DFT results

r²SCAN+rVV10 gives the reaction Ti-O + NH3 → Ti-NH2 + H-O of one molecule with one Ti-O bond in vitreous TiSi₂O₆ (at one 1.79 Å bond picked as typical, with the attacked Ti bonded to 5 O, and the leaving O to 2 Ti at an angle of 120° to the bond, in the product) (remark: a learned potential made the glass; other bonds change too; the attacked bond doesn't fully break) a Ti(attacked)–O(leaving) distance of 2.07 Å, a distance between the attacked Ti and the N of the molecule of 2.04 Å, a distance between the N of the molecule and the transferred H of 3.24 Å and a leaving O–transferred H separation of 0.97 Å.